Simulation summary

Formula  Space group  System  Method  Electronic density of states near the Fermi level (within about 0.4 eV) [states/eV per atom]
AlGaB4  Fmm2  -  HSE  0.118
MgZrGa$_6$  C2/m  P4/mmm ordering  HSE  0.338
Rh10HfGe5  Pm  -  r²SCAN  0.456
AuGa$_2$Sb$_3$As$_6$  P3m1  -  HSE06+D3(BJ)  0.253